Simulation summary

- amorphous SiO₂ with 4.1 Si-CH₃ groups/nm², C atom (in a molecule with no bond to the surface; bonded to H, O and C) of intact adsorbed benzaldehyde, surface coverage 0.69 nm⁻²: PBEsol ΔSCF on r²SCAN+rVV10 geometries (remark: not checked against measurements; one small patch, and a learned potential made the glass; at best metastable, as a reacted form is lower) core-level C 1s binding-energy shift (relative to C bonded to H, O and C in gaseous benzaldehyde) -1.28 eV
- Ru(0001), with a quarter layer of O in hcp hollows (2×2), C atom (bonded to H, 2 C and Hf; one of 10 alike) of intact adsorbed HfCp2Cl2, coverage 0.99 per nm²: RPBE ΔSCF on r²SCAN+rVV10 geometries (remark: not checked against measurements) core-level C 1s binding-energy shift (relative to C bonded to H, 2 C and Hf in gaseous HfCp2Cl2, after adding the adsorbate-free surface's work function) -1.01 eV
- HfO₂(-111) (monoclinic, hydroxylated, 2.3 terminal OH nm⁻² + 2.3 bridging OH nm⁻²), C atom (in C2H7HfO3; bonded to 3 H and O; one of 2 alike) of the adsorbed product of the step O-Hf(OMe)3* + H2O → O-Hf(OH)(OMe)2* + MeOH (earlier: Hf(OMe)4 monomer binds at O-H and loses OMe as MeOH), surface coverage 0.76 nm⁻²: HSE06 ΔSCF on r²SCAN+rVV10 geometries (remark: not checked against measurements; the product may have lower forms) core-level C 1s binding-energy shift (relative to C bonded to 3 H and O in gaseous Hf(OMe)4) -0.70 eV
- bare Mo(110), C atom (in C2H5; bonded to 2 H and C, and to 3 Mo of the surface) of the adsorbed product of the step ZnEt2 → ZnEt* + Et*, coverage 0.89 per nm²: r²SCAN ΔSCF on r²SCAN+rVV10 geometries (remark: not checked against measurements; the product may have lower forms) core-level C 1s binding-energy shift (relative to C bonded to 3 H and C in gaseous ZnEt2, after adding the adsorbate-free surface's work function) -1.16 eV, initial-state part of the C 1s shift (relative to C bonded to 3 H and C in gaseous ZnEt2, after adding the adsorbate-free surface's work function) 2.38 eV, final-state (screening) part of the C 1s shift (relative to C bonded to 3 H and C in gaseous ZnEt2, after adding the adsorbate-free surface's work function) -3.54 eV
- α-Al2O3 (R-3c), C on Al's site, charge -1, atom: C with 3 O at 1.50 Å and 1 Al at 2.10 Å, part of the defect: PBEsol ΔSCF on r²SCAN geometries (remark: such values missed their lab check; less sure, as charge may have moved towards the hole) core-level C 1s binding-energy shift (relative to C on Al's site at charge +1) -4.20 eV